Q: What does PBE0-D3(BJ)//ωB97X-D3(BJ) give for gaseous InMe2I (name: iododimethylindium) (remark: not checked against measurements; probably a little low, as the bonds to iodine come out too short)?
A: The vertical detachment energy (VDE) of the anion is 1.79 eV.